DFT results

compound, space group, system, method, remark, result
InHf2S4, P2/m, (001) surface, r2SCAN+rVV10, -, work function 3.42 eV
SmNb4S8, P63/mmc, -, r²SCAN, -, bulk modulus 76 GPa
NaZr2O2 (01-18), R-3m, -, r²SCAN, -, surface energy 0.86 J/m2
Cs2LiSbBr6, Fm-3m, -, r2SCAN+rVV10, -, magnetic moment 0.00 μB/atom
RbZn4SbTe3O16, P2/m, -, PBEsol, -, shear modulus 33 GPa; Young's modulus 88 GPa
Al7Sb2Te8, P1, -, HSE06, -, calculated band gap 2.43 eV
Sr5TaSbN4, P4/nmm, -, HSE06, -, calculated least direct gap 1.98 eV; calculated band gap with spin-orbit coupling 1.86 eV
TlBi7V8O32, P1, no spin, r²SCAN, -, volume 13.2 Å³/atom
YTh2N2, P-3m1, -, r²SCAN, -, largest atomic moment 0.11 μB; magnetisation 0.11 T; size of the spin polarisation at Fermi level 11 %
InGa3Sb3As, R3m, -, r2SCAN+rVV10, -, bulk modulus 57 GPa
ordered In1.5Ga0.5O3, Pnma, -, r²SCAN, -, bulk modulus 180 GPa
CuZnF5, P21/c, -, r2SCAN+U, -, volume 11.5 Å³/atom
cubic SrSnO3 (210), Pm-3m, -, r²SCAN, -, surface energy 1.52 J/m2
Heusler Fe2TiSn (210), -, -, r2SCAN+rVV10, -, surface energy 2.25 J/m2
LiSrAl2N3, P63/mmc, -, r²SCAN, -, volume 11.8 Å³/atom
Li18Zr9AsN17, P3m1, -, r²SCAN, -, bulk modulus 122 GPa
chalcopyrite BeSnP2, -, -, r2SCAN+rVV10, -, volume 19.7 Å³/atom
KPb3SnV3O12 (0001), P-3, -, r²SCAN, -, ionization potential 5.65 eV
Bi2TiO5, Cm, -, r²SCAN, -, density 7.33 g/cm³; energy above competing phases 26 meV/atom; cohesive energy 4.97 eV/atom
ordered BeSn0.5Si0.5P2, I-4, interstitial hydrogen, r2SCAN+rVV10, may include the filling of a band, binding energy of one added H atom -1.74 eV
LaZnPO (114), P4/nmm, -, r2SCAN+rVV10, -, surface energy 1.11 J/m2
TlBa2NbO6 (01-12), R-3, -, r²SCAN, -, surface energy 1.02 J/m2
LiCu3AlSbO6 (11-21), P312, -, r²SCAN, may be polar, surface energy 1.24 J/m2
Ba2GaSbO6, Fm-3m, -, evGW0 from r2SCAN, -, least direct gap by evGW0 2.78 eV